DFT results

At the r2SCAN-D4//PBE0-D3(BJ) level, the gas-phase reaction Al(Me-amd)(CH3)2 → Al(CH3)3 + CH3NCNCH3 (Me-amd: N,N'-dimethylacetamidinate) (remark: the same calculation in ωB97M-V missed its lab check on main-group barriers; the saddle lies below the separated products; a bond opens before this saddle, over an unknown barrier) shows an enthalpy of activation at 298 K for a single step of 231.6 kJ/mol.

At the CCSD(T)//PBE0-D3(BJ) level, the gas-phase reaction TaI5 + HF → TaFI4 + HI (remark: not checked against measurements; the barrier from the reactants' complex may be much higher) shows a one-step activation enthalpy at 298 K relative to the separated reactants of 13.7 kJ/mol.

At the r2SCAN-D4//PBE0-D3(BJ) level, the gas-phase reaction CH3NHCH2CH2N(CH3)CH3 → CH3N(CH3)CH2CH2NCH2 + H2 (remark: the same calculation in ωB97M-V missed its lab check on main-group barriers) shows an enthalpy of activation at 298 K for a single step of 260.7 kJ/mol.

According to ωB97M-V//PBE0-D3(BJ), the gas-phase reaction ZnH(NEtMe) → ZnH(NHMe) + C2H4 (remark: not checked against measurements) has a ΔH‡ (298 K), one step of 270.2 kJ/mol, a one-step Gibbs energy of the transition state relative to the reactants at 298 K and 1 bar of 270 kJ/mol, a one-step Gibbs energy of the transition state relative to the reactants at 500 K and 1 bar of 270 kJ/mol and a one-step Gibbs energy of the transition state relative to the reactants at 700 K and 1 bar of 269 kJ/mol.